First-principles data

GGA-PBE gives NiZnInSb (space group #156) (remark: without LO-TO splitting) a highest-frequency Γ mode without LO–TO splitting of 212 cm⁻¹.

SevenNet-l3i5 (machine-learned potential) predicts that ordered Sn0.5Ge0.25Si0.25 (space group #156) (remark: without LO-TO splitting) has a highest-frequency Γ mode without LO–TO splitting of 299 cm⁻¹.

PET-OMat-S (machine-learned potential) predicts that ordered TiGa0.5Al0.5 (space group #47) (remark: without LO-TO splitting) has a highest-frequency Γ mode without LO–TO splitting of 305 cm⁻¹.

GGA-PBE gives Ag2CuAl2 (space group #12) (remark: without LO-TO splitting) a highest-frequency Γ mode without LO–TO splitting of 278 cm⁻¹.